ScPt2Zn (Pmmn) / r2SCAN meta-GGA / color coordinate L* 80 / CIELAB red-green coordinate a* 2 / b* 9 / CIELAB chroma 10
MgNi6Zn5 (Immm) / r2SCAN meta-GGA / color coordinate L* 80 / CIELAB red-green coordinate a* 0.00 / b* 13 / CIELAB chroma 13
La2In3Sn3 (Pmmm) / r2SCAN meta-GGA / color coordinate L* 87 / CIELAB red-green coordinate a* 0.00 / b* 5 / CIELAB chroma 5
Ba2SrAl2Sn2 (Immm) / r2SCAN meta-GGA / color coordinate L* 72 / CIELAB red-green coordinate a* 0.00 / b* -2 / CIELAB chroma 2